First-principles data

| formula | symmetry | system | functional | remark | ¹¹B Fermi contact term A_iso [MHz] | A_dip(¹¹B) (A∥ = A_iso + 2A_dip) [MHz] | CQ(¹¹B) [MHz] | ∫(ρ↑ − ρ↓) dV over the atom's Voronoi cell [electrons] |
|---|---|---|---|---|---|---|---|---|
| h-BN | P63/mmc | missing nitrogen atom paired with a carbon dopant on a boron site, at the measured lattice, charge -1, spin 1/2, about C1 symmetry, nucleus: B with 3 N at 1.46 to 1.56 Å, 3.03 Å from the atom with the most spin | PBEsol on HSE06 geometries | this charge is never the stable one | -1.29 | 1.10 | 2.92 | 0.021 |